First-principles data

| Formula | Space group | System | Theory | Distance from the Ir atom to its nearest neighbour, N (charge +1) [Å] | Displacement of the Ir atom from the lattice site (charge +1) [Å] | Distance from the Ir atom to its nearest neighbour, N (charge 0) [Å] | Displacement of the Ir atom from the lattice site (charge 0) [Å] | Distance from the Ir atom to its nearest neighbour, N (charge -1) [Å] | Displacement of the Ir atom from the lattice site (charge -1) [Å] |
|---|---|---|---|---|---|---|---|---|---|
| Al7BN8 | Cm | Ir on Al's site, an ordered alloy, on the 4b site with 4 N neighbours at a mean 1.90 Å | DD-RSH-CAM | 1.94 | 0.23 | 2.05 | 0.25 | 2.07 | 0.38 |